DFT results

formula  space group  case  functional  remark  result
first transition state encountered when aqueous F⁻ breaks the Si-Sn bond of SiH3-SnH3 (a cluster representing SiGeSn)  -  3 further explicit waters, etchant at 1 mol/L, associative path; at this point: Si-F forms  ωB97M-V/SMD//B3LYP-D4  -  WBI of the Si–Sn bond to the leaving group 0.91; IAO net charge q(Si) of the central atom 0.47 e; leaving-tin IAO charge 0.41 e; bond order (Wiberg) of the nascent Si–F bond 0.13
the gas-phase dissociation ReOCl⁻ → ReO + Cl⁻  -  -  ωB97M-V//ωB97X-D3(BJ)  not checked against measurements; a ground state's spin is unsure; lacks the spin-orbit correction  ΔE_diss(0 K) 3.06 eV
Σ15 (5-12)[11-2] symmetric tilt grain boundary in fcc Rh  -  -  RPBE  not checked against measurements  work of separation 3.12 J m⁻²
α-quartz SiO2(10-10) with 7.6 vicinal silanols per nm²  -  surface O atom (bonded to H and Si, and to Hf of the adsorbate; donating an H bond to Cl; level with the adsorbate-free surface's top heavy atom; one of 2 alike) beside the adsorbed product of the step O-H* + HfCl4 → O-HfCl3* + HCl, adsorbed at an areal density of 0.76/nm²  HSE06 ΔSCF on r²SCAN+rVV10 geometries  its lab check passed, but had no case like this; the product may have lower forms  O 1s core-level binding energy (CLBE, from the surface's pre-adsorption vacuum level, aligned to one measured peak) 538.95 eV; binding energy offset of the oxygen 1s photoemission peak from the substrate's own peak 0.86 eV
La-doped polar orthorhombic Hf0.75Zr0.25O2 (Pca2₁) with La on 12.5% of cation sites and charge-compensating vacancies on 3.12% of O sites  -  σ = 0, single SQS configuration, Hf21Zr7La4O62  HSE06  the polar phase is strongly distorted  ⟨ε^S⟩, static relative permittivity 24.9; static relative permittivity ε_r along the long axis a at constant strain 22.0; κ along b (static, fixed strain) 24.6; κ along the polar axis c (static, fixed strain) 27.9
bare silicon (001) surface with a 2×1 reconstruction  -  band of the wag of SiH2 bonded to C and Ge (mixed with the rock of CH3 bonded to Si; one mode per cell) at the reacting site after the step SiH3CH3(g) → SiH2CH3* + H* (at the two atoms of one dimer (bare Si and bare Ge)), supercell cross-section 2.4 nm²  rev-vdW-DF2  not checked against measurements; the product may have lower forms  IR intensity per cell from the dynamic dipole normal to the surface 8.0 km/mol
CH3CH2CH3* → CH3CH2CH2* + H* step on ruthenium/silicon-terminated CsCl-type RuSi(110)  -  -  rev-vdW-DF2  this method missed its lab check  E_a from the adsorbed reactant 1.05 eV; TS energy vs. gas-phase reactant 0.68 eV
trigonal Al3Pd2  #164  point defect Pd_i, most stable open-site configuration found, dumbbells excluded  RPBE + dilute-defect thermodynamics with r²SCAN vibrations  not checked against measurements  lg c_d at thermal equilibrium, 400 °C, stoichiometric material, c_d per lattice site -3.2; log₁₀ of the thermal-equilibrium defect concentration per lattice site at 400 °C for an 0.2 at.% Al excess -3.7; log₁₀ of the thermal-equilibrium defect concentration per lattice site at 400 °C for an 0.2 at.% Pd excess -2.5
monoclinic HfO2  #14  point defect Cu_Hf, overall spin moment 2 μB when the defect charge is -1, 1 μB when it is -2, metastable arrangement when it is -1  r2SCAN  one vibration describes it poorly; such values missed their lab check  effective phonon energy ħΩ in charge state -1, along the -1/-2 configuration coordinate 26 meV; Huang–Rhys factor for lattice relaxation after the charge-state change -1 → -2, evaluated in charge state -2 49; effective phonon energy ħΩ in charge state -2, along the -1/-2 configuration coordinate 18 meV; full width at half maximum of the emission band at 0 K for electron capture at charge -1 0.40 eV
ZnO  P63mc  interstitial He at the I1 stacking fault on (0001), charge 0  r2SCAN  not checked against measurements  segregation energy at the lowest-energy site in the fault (negative = bound) 0.279 eV; ΔE_seg (most favorable site near the fault, negative = segregation favored) -0.001 eV
gaseous SF3  -  name: sulfur trifluoride  ωB97M-V//ωB97X-D3(BJ)  not checked against measurements  VIE 11.16 eV; vertical electron affinity (VEA) 2.13 eV; vertical detachment energy of the anion 3.46 eV
corundum (Al2O3)  -  nearest-neighbor H_i–Mg_Al pair, charge +2, C1 symmetry, local vibrational mode: the highest of 3, mainly a stretch of O-H  RPBE at r²SCAN's lattice  rough, as the stretch pulls hard on its neighbours  harmonic wavenumber 3006 cm^-1
rock-salt TiN  Fm-3m  O on N's site  r2SCAN  not checked against measurements  V_rel 0.9 Å^3; rate of change of formation energy with (001) in-plane biaxial tensile strain -26 meV/%; strain derivative of the defect formation energy under uniaxial tension along [100] -11 meV/%
H at the asymmetric 82° grain boundary (-1 3 -2)/(-1 0 1) in C54 TiSi2  -  lowest arrangement found, 4.97 solute atoms per nm², with a the shortest axis and c the longest  LAK + Landauer transport  the same calculation in r2SCAN missed its lab check on pure metals' clean boundaries  segregation-induced change in GB specific resistance 0.1 fΩ m²; RA product 2.07 fΩ m²; mean reflection coefficient for electrons arriving from the (-1 3 -2) grain 56.5 %; mean reflection coefficient for electrons arriving from the (-1 0 1) grain 57.5 %; Landauer conductance per unit cross-sectional area 0.2756 ×10¹⁵ S/m²
pair of neutral Xe and Tl atoms in vacuum  -  lowest-energy electronic solution found, interaction potential in units of the bare nucleus–nucleus Coulomb energy  scalar-relativistic r²SCAN  not checked against measurements; lacks spin-orbit coupling, which matters here  interatomic screening function at 2 Å separation 0.000305; interatomic screening function at 2.2 Å separation 0.000174; interatomic screening function at 2.4 Å separation 9.74e-05; interatomic screening function at 2.6 Å separation 5.21e-05; interatomic screening function at 2.8 Å separation 2.57e-05; interatomic screening function at 3 Å separation 1.09e-05
monoclinic ZrO2  #14  point defect Zr_i, charge +1, spin 1/2, about C1 symmetry, nucleus: O with 4 Zr at 2.13 to 2.28 Å, 3.41 Å from the atom with the most spin  DD-PBE0 on HSE06 geometries  -  isotropic ¹⁷O hyperfine constant A_iso -8.25 MHz; ¹⁷O dipolar hyperfine coupling T (A∥ = a_iso + 2T) -2.62 MHz; oxygen-17 quadrupole coupling constant (QCC) -0.90 MHz; Voronoi spin population of the atom 0.039 electrons
reaction 3 Al(CH3CH(CH2)CH3)3(g) + Ti(N(CH3)2)4(g) → Al3Ti(s) + 9 CH3C(CH2)CH3(g) + 4 CH3NCH2(g) + 13/2 H2(g)  -  -  CCSD(T) with measured sublimation enthalpies and rev-vdW-DF2's formation energy of the solid  -  ΔH(298 K) of reaction 10.04 eV
amorphous InGaZnO4 of low density (5.24 g/cm³)  -  O atom (bonded to 2 Ga and 1 Zn; 3.94 Å from the defect) at an O vacancy (charge +2; the missing O was bonded to 2 Ga and 1 Zn; nearest metals Ga at 2.3 Å, Ga at 2.8 Å, Zn at 3.4 Å and In at 4.0 Å)  r2SCAN  not checked against measurements; a learned potential made the glass; without the cell's charged background, about 0.2 eV higher per unit of positive charge; with the core hole its sign may differ  initial-state O 1s core-level binding energy shift relative to the O average in the defect-free film 0.04 eV; ΔE_B(O 1s, initial state) with respect to the same site in the defect-free cell -0.12 eV
amorphous Si4O5N2  -  one Ne atom, at one cell's bottleneck, in a ring of 7 Si, 3 N and 4 O atoms, centred 2.17 Å from the nearest atom of the undisturbed glass, closest contact Ne to O 2.34 Å  r²SCAN+rVV10  not checked against measurements; a learned potential made the glass; the top is approximate, as no saddle converged  permeation energy barrier ΔE_perm (top of the easiest pathway through the glass, with the free gas as zero) 0.74 eV; migration energy E_m (deepest site to the peak of the lowest-barrier path across the glass) 0.90 eV; ZPE correction to the activation energy of permeation 0.03 eV
antipolar Pbca-HfO2 with 6.25% of the host cations replaced by tin  -  σ = 0, single SQS configuration, Hf30Sn2O64  HSE06 on r²SCAN+rVV10 geometries  not checked against measurements  calculated energy band gap (counting any defect levels) 5.7 eV
α-Si3N4  -  point defect Ti_i  DD-RSH-CAM  a lower state may be missing; this method missed its lab check on levels  zero-phonon line for hole capture in charge state +1 4.61 eV; relaxation energy E_rel (hole capture, initial charge +1) 0.64 eV; mean energy of the phonons coupled to hole capture by a centre of charge +1 89 meV; lower bound on the HR factor for hole capture at charge +1 7.2; classical barrier for nonradiative hole capture in charge state +1 6.17 eV; free-to-bound emission peak (radiative hole capture, initial q = +1) 3.97 eV
one Mo atom on free-standing single-layer h-BN with one missing B atom, under 2% biaxial tensile strain  -  -  r²SCAN+rVV10  not checked against measurements; leaving the opening costs more  cross-layer diffusion barrier starting at the landing site 1.78 eV
adsorbed CH3C(CH3)O on Ir(111)  -  -  rev-vdW-DF2  -  ΔZPE_ads 0.03 eV; net QTAIM charge on the adsorbate -0.41 e; ΔΦ (after minus before adsorption) at one adsorbate per 1.03 nm² -0.60 eV; harmonic ν_max of the adsorbate 3022 cm^-1
HfO2 in the polar orthorhombic Pca2_1 structure with Mo replacing 12.5% of the cations and 6.25% of the cation sites left empty for charge compensation  -  zero stress, single Hf26Mo4O64 SQS, single domain, axis 1 ∥ long axis, axis 3 ∥ P (fluorite reference)  HSE06  not checked against measurements; uncertain, as one strain is very soft  piezoelectric charge coefficient (d31) -10.9 pm/V; piezoelectric charge coefficient (d32) -0.9 pm/V; piezoelectric charge coefficient (d15) -13.5 pm/V; piezoelectric charge coefficient (d24) 7.9 pm/V